First-principles data

At the harmonic transition-state theory on RPBE//rev-vdW-DF2 level, the reaction MoCp(CO)2(NO)* → MoCp(CO)(NO)* + CO* on Mo(110) precovered with 6.8 O per nm² (1.75 nm² cell) (remark: the barrier may be too high, as the path starts above the reactants' lowest state; may be too fast, as any rise to the separated fragments isn't counted) shows a log10 γ (reaction probability per gas-phase collision with the surface, no blocking by the layer, 300 °C) of 0.0.
At the harmonic transition-state theory on RPBE//rev-vdW-DF2 level, the reaction Ir(C2H4)2(Cp)* → Ir(C2H4)(Cp)* + C2H4* on Ir(111) precovered with 1.2 (Cp) per nm² (1.61 nm² cell) (remark: no saddle was found on the path; may be too fast, as any rise to the separated fragments isn't counted) shows a log10 γ (reaction probability per gas-phase collision with the surface, no blocking by the layer, 300 °C) of -20.2.
At the harmonic transition-state theory on RPBE//rev-vdW-DF2 level, the reaction Si2H6* → 2 SiH3* on Ru(10-15) precovered with 2.4 Me-amd per nm² (1.69 nm² cell, Me-amd: N,N'-dimethylacetamidinate) (remark: the barrier may be far too high, as the path may not begin at the reactant's lowest pose; any barrier to entering the layer is left out; only an estimate, as no saddle converged) shows a log10 γ (reaction probability per gas-phase collision with the surface, no blocking by the layer, 300 °C) of 0.0.
According to harmonic transition-state theory on RPBE//rev-vdW-DF2, the reaction Rh(EtCp)(chd)* → Rh(cyclo[C(CHCH3)CHCHCHCH])(chd)* + H* on Rh(111) precovered with 7.6 CO per nm² (1.57 nm² cell, chd: 1,3-cyclohexadiene) (remark: any barrier to entering the layer is left out; may be too fast, as any rise to the separated fragments isn't counted) has a log10 γ (reaction probability per gas-phase collision with the surface, no blocking by the layer, 300 °C) of -19.6.